DFT results

[PET-MAD, on structures that it relaxed and DFT didn't] Ni2SmP2(103) (space group #139) (remark: on (103), nearest to P and Sm): CH4 dissociation final-state energy E_FS (adjacent fragments, ML potential energies and geometries) = 0.98 eV